Ta3AlC2 [P63/mmc] by r²SCAN, from the Fermi surface → average plasma frequency 1.74 eV
La2H3 [P-3m1] by r²SCAN+rVV10, from the Fermi surface → average plasma frequency 3.04 eV
NiZrSi [Pnma] by r²SCAN, from the Fermi surface → average plasma frequency 1.19 eV
ReNaO3 [Pm-3m] by r²SCAN, from the Fermi surface → average plasma frequency 5.47 eV
CoFeP [Pnma] by r²SCAN, from the Fermi surface → average plasma frequency 2.27 eV
Pt2HgTe2 [R-3m] by r²SCAN+rVV10, from the Fermi surface → average plasma frequency 5.63 eV
NdTmSbTe3 [Pmm2] by r²SCAN+rVV10, from the Fermi surface → average plasma frequency 4.93 eV
KNb3S6 [P-3m1] by r²SCAN, from the Fermi surface → average plasma frequency 2.11 eV